Calculations on SiH2F2 surface species on a NiSi2(111) slab with silicon termination with RPBE//rev-vdW-DF2 (remark: the same calculation in rev-vdW-DF2 missed its lab check) yield an adsorption energy ΔE_ads (exothermic negative) of 0.09 eV and an E_form (ref. HF(g), SiH4(g), H2(g)) of -2.13 eV.

Calculations on SiH2Cl2 adsorbed on amorphous Al2O3 (F: 7.2 nm⁻²) (non-dissociative adsorption, θ = 0.90 nm⁻²) with ωB97M-V//r2SCAN+rVV10 (remark: not checked against measurements; one small patch, and a learned potential made the glass; the surface is metastable, as it has a lower form) yield an adsorbate binding energy Eb (more negative = stronger binding) of -0.77 eV.

With HSE06-D3//r2SCAN+rVV10, we obtain for CO2/Si0.5Ge0.5(100) with OH bonded to the dimer Si and H bonded to the dimer Ge, alternating from side to side along the row (non-dissociative adsorption, θ = 0.82 nm⁻²) (remark: not checked against measurements; one random arrangement of the alloy; at best metastable, as a reacted form is lower in r2SCAN+rVV10) an adsorbate binding energy Eb (more negative = stronger binding) of -0.34 eV.

With r2SCAN+rVV10//rev-vdW-DF2, we obtain for atomic Br adsorbed on Al/Sc-terminated Al3Sc(111) precovered with 13.8 Al per nm² (simulation cell of 1.16 nm² in the surface plane) (remark: the same calculation in rev-vdW-DF2 missed its lab check on clean surfaces) an adsorption energy ΔE_ads (exothermic negative) of -3.25 eV and a change in adsorbate binding energy from the clean surface (positive = weakened, negative = strengthened) of 0.38 eV.

With rev-vdW-DF2//r2SCAN+rVV10, we obtain for B2H6/α-cristobalite SiO2(101) with 4.9 Si–CH3 nm⁻² (non-dissociative adsorption, θ = 0.61 nm⁻²) (remark: not checked against measurements) an adsorbate binding energy Eb (more negative = stronger binding) of -0.21 eV.

Calculations on CHF3 adsorbed on H-terminated Si(110), with one H on each top Si atom (non-dissociative adsorption, θ = 0.80 nm⁻²) with r2SCAN+rVV10 (remark: not checked against measurements) yield an adsorbate binding energy Eb (more negative = stronger binding) of -0.16 eV.

With rev-vdW-DF2//r2SCAN+rVV10, we obtain for CH4 adsorbed on a free monolayer of MoS2 (coverage 0.72 per nm², intact) (remark: not checked against measurements) an adsorbate binding energy Eb (more negative = stronger binding) of -0.12 eV.

With optB88-vdW//rev-vdW-DF2, we obtain for MoOBr3* on C-precovered Mo(110), 8.9 C nm⁻² (simulation cell of 1.12 nm² in the surface plane) (remark: the same calculation in rev-vdW-DF2 missed its lab check on clean surfaces; the surface itself rearranges; an adsorbed state may be short-lived; the layer has a lower arrangement that the search missed; may include a further rebuilding of the surface) an adsorption energy ΔE_ads (exothermic negative) of -5.76 eV and a change in adsorbate binding energy from the clean surface (positive = weakened, negative = strengthened) of 0.05 eV.

Calculations on Si(nPr)Cl3 adsorbed on 4H-SiC(0001), with one OH on each top Si atom (non-dissociative adsorption, θ = 1.02 nm⁻²) with rev-vdW-DF2//r2SCAN+rVV10 (remark: not checked against measurements; an idealized termination) yield an adsorbate binding energy Eb (more negative = stronger binding) of -0.47 eV.

Calculations on RuO4 on unpassivated RuO2(110) (non-dissociative adsorption, θ = 0.85 nm⁻²) with rev-vdW-DF2 (remark: the same calculation in r2SCAN+rVV10 missed its lab check) yield an adsorbate binding energy Eb (more negative = stronger binding) of -2.51 eV.

With optB88-vdW//rev-vdW-DF2, we obtain for HF adsorbed on Si-terminated C49-TiSi2(021) (axes a < c < b) (remark: the same calculation in rev-vdW-DF2 missed its lab check) an adsorption energy ΔE_ads (exothermic negative) of -0.27 eV.

With optB88-vdW//rev-vdW-DF2, we obtain for CH3 adsorbed on Al-terminated θ-CuAl2(001) precovered with 2.2 acac per nm² (1.83 nm² cell, acac: acetylacetonate) (remark: the same calculation in rev-vdW-DF2 missed its lab check on clean surfaces; the surface itself rearranges; the layer rearranges into a higher form than its reference, and a lower one may exist; the layer has a lower arrangement that the search missed) an adsorption energy ΔE_ads (exothermic negative) of -2.30 eV.

With r2SCAN+rVV10, we obtain for Mo(C6H6)2 on clean α-MoO3(010) (non-dissociative adsorption, θ = 0.77 nm⁻²) (remark: not checked against measurements; the gap nearly closes, so it's sensitive to the cell and method; at best metastable, as a reacted form is lower in r2SCAN+rVV10) an adsorbate binding energy Eb (more negative = stronger binding) of -2.24 eV.

With vdW-DF2, we obtain for EtCOOH adsorbed on bare W(110) (coverage 0.88 per nm², intact) (remark: the same calculation in r2SCAN+rVV10 missed its lab check) an adsorbate binding energy Eb (more negative = stronger binding) of -1.27 eV.

With HSE06-D3//r2SCAN+rVV10, we obtain for acetic acid adsorbed on hydroxylated anatase TiO2(001), with 4.7 terminal OH per nm² (non-dissociative adsorption, θ = 0.78 nm⁻²) (remark: not checked against measurements; the real surface's reconstruction is left out) an adsorbate binding energy Eb (more negative = stronger binding) of -0.87 eV.

Calculations on SiMe3(OEt) adsorbed on TiN(111), with a full layer of O in the places of the next N, and H on one O in three (non-dissociative adsorption, θ = 1.08 nm⁻²) with vdW-DF2 (remark: not checked against measurements; an idealized termination) yield an adsorbate binding energy Eb (more negative = stronger binding) of -0.89 eV.

With r2SCAN+rVV10, we obtain for MoOCl4 over Ir(111) partly covered by a (2×2) O adlayer of one-quarter monolayer in fcc threefold hollows (non-dissociative adsorption, θ = 0.98 nm⁻²) (remark: not checked against measurements; at best metastable, as a reacted form is lower in r2SCAN+rVV10) an adsorbate binding energy Eb (more negative = stronger binding) of -2.28 eV.

Calculations on SiMe4 adsorbed on bare Cu2O(111) (non-dissociative adsorption, θ = 0.81 nm⁻²) with rev-vdW-DF2//r2SCAN+rVV10 (remark: not checked against measurements) yield an adsorbate binding energy Eb (more negative = stronger binding) of -0.61 eV.

Calculations on adsorbed cyclo[CH(CH2CH3)CH2CH2CH2CH2] on the Al-terminated RuAl(100) surface with optB88-vdW//rev-vdW-DF2 (remark: the same calculation in rev-vdW-DF2 missed its lab check) yield an adsorption energy ΔE_ads (exothermic negative) of -0.67 eV and a formation energy with CH4(g) and H2(g) as reference states of 3.98 eV.

Calculations on HNMe2 adsorbed on bare GaN(10-10) (non-dissociative adsorption, θ = 1.01 nm⁻²) with HSE06-D3//r2SCAN+rVV10 (remark: not checked against measurements) yield an adsorbate binding energy Eb (more negative = stronger binding) of -2.01 eV.

Calculations on CH3N(CH3)CH2CH2NCH2 on Ni/Si-terminated NiSi(111) with optB88-vdW//rev-vdW-DF2 (remark: the same calculation in rev-vdW-DF2 missed its lab check) yield an adsorption energy ΔE_ads (exothermic negative) of -2.78 eV and an E_form (ref. CH4(g), NH3(g), H2(g)) of 3.33 eV.

With ωB97M-V//r2SCAN+rVV10, we obtain for BCl3 adsorbed on the hydroxylated (0001) surface of wurtzite ZnO with 5.6 bridging OH per nm² (non-dissociative adsorption, θ = 0.92 nm⁻²) (remark: not checked against measurements; the slab has an unscreened polarization field; at best metastable, as a reacted form is lower in r2SCAN+rVV10; a bond of the surface opens) an adsorbate binding energy Eb (more negative = stronger binding) of -2.79 eV.

With RPA@PBEsol//r2SCAN+rVV10, we obtain for HfCl4 adsorbed on hydroxylated monoclinic HfO2(-111), with 2.3 terminal OH and 2.3 bridging OH per nm² (coverage 0.76 per nm², intact) (remark: not checked against measurements; partly dissociated, with a bond stretched by over 18%; at best metastable, as a reacted form is lower in r2SCAN+rVV10; a bond of the surface opens) an adsorbate binding energy Eb (more negative = stronger binding) of -2.97 eV.

Calculations on SiCl4 on the Si-terminated tetragonal MoSi2(112) surface at an initial O coverage of 12.1 atoms/nm² (simulation cell of 1.24 nm² in the surface plane) with rev-vdW-DF2 (remark: this method missed its lab check on clean surfaces; the surface itself rearranges; the layer has a lower arrangement that the search missed; may include a further rebuilding of the surface) yield an adsorption energy ΔE_ads (exothermic negative) of -0.52 eV and a change in adsorbate binding energy from the clean surface (positive = weakened, negative = strengthened) of -0.11 eV.